Computed values

When a single W adatom on a pseudomorphic Nb overlayer two atomic layers thick on W(110) is calculated with r²SCAN+rVV10 (remark: the added element's arrangement is assumed), the distance to the nearest Nb atom (at its lowest site) is 2.45 Å, the height above the clean surface's outermost atom (at its lowest site) is 1.71 Å, the Bader charge (at its lowest site) is -0.57 e and the magnitude of its Hirshfeld spin moment (at its lowest site) is 0.00 μB.